DFT results

formula  space group  case  functional  remark  formation energy per atom [eV/atom]  experiment
tetragonal RbMnP  P4/nmm, No. 129  -  MACE-MPA-0 (machine-learned potential)  -  -0.44  -
triclinic Hf6RuS  P-1, No. 2  -  r2SCAN  -  -0.46  -
cubic Pt3O4  Pm-3n, No. 223  -  SevenNet-0 (machine-learned potential)  -  -0.45  Pt3O4 (phase not stated): formation enthalpy -163 kJ/mol (298 K)
Ca2LaZn2Ga2  R-3m  -  OFR2  doubtful: it includes the strain energy of another functional's geometry  -0.45  -
tetragonal Pd6Pt2Zn3Cd  I4mm, No. 107  -  PBEsol  -  -0.36  -
Mg6PtAg2  P-3m1  -  mBEEF  doubtful: it includes the strain energy of another functional's geometry  -0.37  -
CoNiAgAl3  I4/mmm  -  HSE06  -  -0.35  -
rhombohedral LiOsF6  R-3, No. 148  -  SevenNet-0 (machine-learned potential)  -  -2.08  -
Sn2SSe3  Cm  sheet, 1 layer  rVV10  -  -0.24  -
ZrP2O7  Pnnm  -  LDA  doubtful: it includes the strain energy of another functional's geometry  -3.00  -
monoclinic Sc2Mn2CoAl  C2/m, No. 12  -  AM05  doubtful: it includes the strain energy of another functional's geometry  -0.27  -
rhombohedral SrCrF6  R-3m, No. 166  -  MS0  doubtful: it includes the strain energy of another functional's geometry  -3.10  -